Calculated properties

orthorhombic potassium manganese chloride [Imma] | r²SCAN+U+rVV10 | magnetic moment per atom: 0.00 μB per atom
hexagonal PdPtAs [P6̄2m] | r2SCAN | magnetic moment per atom: 0.00 μB per atom
cubic Cu₆InO₈Cl [Fm3̄m] | r2SCAN | magnetic moment per atom: 0.25 μB per atom
MgCuGe [P4/nmm] | PBE | magnetic moment per atom: 0.00 μB per atom
hexagonal Gd₃Rh₂In₄ [P6̄2m] | r2SCAN | magnetic moment per atom: 0.00 μB per atom
orthorhombic VHPO₄ [Cmc2₁] | r²SCAN+U | magnetic moment per atom: 0.00 μB per atom
NaVO2 [I41/amd] | r²SCAN+U | magnetic moment per atom: 0.00 μB per atom
rhombohedral CrVMo₂O₆ [R3] | r²SCAN+U (remark: the magnetic order is undecided) | magnetic moment per atom: 0.00 μB per atom
trigonal PtAu₂In₄Al₂ [P3̄m1] | r2SCAN | magnetic moment per atom: 0.00 μB per atom
cubic AgMgF₃ | HSE06 | magnetic moment per atom: 0.00 μB per atom
orthorhombic Cs₂Pb₃S₄ [Ibam] | r²SCAN+rVV10 | magnetic moment per atom: 0.00 μB per atom
rhombohedral Ge₂Sb₄Te₅ [R3̄m] | PBE | magnetic moment per atom: 0.00 μB per atom